First-principles data

| Compound | System | Functional | Remark | Thermochemical threshold energy at 0 K [eV] |
|---|---|---|---|---|
| the gas-phase dissociative electron attachment e⁻ + Ni(OH)(acac) → Ni(OH) + acac⁻ | acac: acetylacetonato | ωB97M-V//ωB97X-D3(BJ) | not checked against measurements | 1.42 |
| electron-induced dipolar dissociation of gaseous ReO₂Cl₃ into Cl⁻ and ReO₂Cl₂⁺ | - | PBE0-D3(BJ)//ωB97X-D3(BJ) | not checked against measurements | 7.29 |
| ZrF⁺ + O + 2e⁻ channel in electron ionization of gaseous ZrOF | - | PBE0-D3(BJ)//ωB97X-D3(BJ) | not checked against measurements | 14.30 |
| gas-phase dissociative electron attachment e⁻ + ZrCp(OH) → Zr(OH) + Cp⁻ | - | CCSD(T)//ωB97X-D3(BJ) | not checked against measurements | 2.72 |
| gas-phase EI fragmentation pathway GeCl₃(NC₄H₈) + e⁻ → GeCl₂(NC₄H₈) + Cl⁺ + 2e⁻ | ligand: pyrrolidino | ωB97M-V//ωB97X-D3(BJ) | not checked against measurements | 16.81 |
| gas-phase dissociative ionization e⁻ + AlMe2(NMe3) → AlMe2 + NMe3⁺ + 2 e⁻ | - | PBE0-D3(BJ)//ωB97X-D3(BJ) | not checked against measurements | 8.55 |
| gas-phase dissociative ionization e⁻ + B(tBu)Cl2 → B(tBu)Cl + Cl⁺ + 2 e⁻ | - | PBE0-D3(BJ)//ωB97X-D3(BJ) | not checked against measurements | 18.12 |
| gas-phase dissociative electron attachment e⁻ + PH2(OMe) → PH2 + OCH3⁻ | - | r2SCAN-D4//ωB97X-D3(BJ) | not checked against measurements | 1.66 |
| dissociative attachment (e + SiO → Si⁻ + O, gas phase) | - | ωB97M-V//ωB97X-D3(BJ) | not checked against measurements | 6.97 |
| gas-phase dissociative electron attachment e⁻ + PMe2(iPr) → PMe2⁻ + iPr | - | B2GP-PLYP-D3(BJ)//ωB97X-D3(BJ) | not checked against measurements | 2.32 |
| the gas-phase dissociative ionization e⁻ + SiCl4(NHMe2) → SiCl4 + HNMe2⁺ + 2 e⁻ | - | PBE0-D3(BJ)//ωB97X-D3(BJ) | not checked against measurements | 8.24 |
| reaction Co(CO)₂(NO)(OH₂)(g) + e⁻ → Co(CO)₂(OH₂)(g) + NO⁻(g) | - | PBE0-D3(BJ)//ωB97X-D3(BJ) | not checked against measurements | 1.71 |
| EI fragmentation pathway SCl + e⁻ → S⁺ + Cl + 2e⁻ (gas phase) | - | PBE0-D3(BJ)//ωB97X-D3(BJ) | not checked against measurements | 13.44 |
| gas-phase dissociative ionization e⁻ + HfCl2(OiPr) → HfCl(OiPr)⁺ + Cl + 2 e⁻ | - | r2SCAN-D4//ωB97X-D3(BJ) | not checked against measurements | 11.88 |
| GaH₂⁺ + H + 2e⁻ channel in electron ionization of gaseous GaH₃ | - | ωB97M-V//ωB97X-D3(BJ) | not checked against measurements | 10.36 |
| gas-phase ion-pair formation e⁻ + SiBr(NMe2)2 → SiBr(NMe2)⁺ + NMe2⁻ + e⁻ | - | ωB97M-V//ωB97X-D3(BJ) | not checked against measurements | 9.88 |